Simulation summary

- RuAl(110)/MgO(001) interface: r2SCAN+rVV10 equilibrium interface separation d_eq 2.59 Å
- Ba(110)/MgO(001) interface: r2SCAN+rVV10 equilibrium interface separation d_eq 3.32 Å
- CuPd(110)/Mg-ended KMgF₃(001) interface: r2SCAN+rVV10 equilibrium interface separation d_eq 2.56 Å
- Zn(0001)/graphite-type C(0001) interface: r2SCAN+rVV10 equilibrium interface separation d_eq 3.52 Å